First-principles data

According to r²SCAN+rVV10, the Rh_Co defect in MgIrCoAl [F-43m] (1-in-8 replacement) has a DOS near EF (about ±0.4 eV) of 0.459 states/eV per atom.
According to DFT (r2SCAN), Sr2RhAuN [P4/mmm] has a DOS near EF (about ±0.4 eV) of 0.368 states/eV per atom, an arithmetic mean of the Voigt and Reuss shear moduli of 37.21 GPa, a VRH Young's modulus of 95.72 GPa, a C11 of 116.0 GPa, a C12 of 28.16 GPa and a C13 of 37.57 GPa.
According to DFT (PBEsol), the Vac_Al^× defect in Zr5Al2Sb [Fmmm] (32-atom supercell) (remark: doubtful: the average over energy may be far from the value at the Fermi level itself, and can even change the other way) has a DOS near EF (about ±0.4 eV) of 1.051 states/eV per atom.
According to DFT (PBEsol), the In_Si defect in Y4SiAsS2 [P2/m] (1-in-4 replacement) has a DOS near EF (about ±0.4 eV) of 0.290 states/eV per atom.
According to DFT (PBEsol), MgLa2Rh4Si3 [P-4m2] has a DOS near EF (about ±0.4 eV) of 0.591 states/eV per atom.
At the BLYP level, the Lu_Y defect (14-fold site) in Y6NiIn2 [P-62m] (1-in-18 replacement) shows a DOS near EF (about ±0.4 eV) of 1.347 states/eV per atom.
At the vdW-DF-cx level, Mo2VReS8 [Cm] shows a DOS near EF (about ±0.4 eV) of 0.384 states/eV per atom.
According to optB88-vdW, the Vac_Nb^× defect in La2Nb2O5S2 [I4/mmm] (33-atom supercell) has a DOS near EF (about ±0.4 eV) of 0.095 states/eV per atom.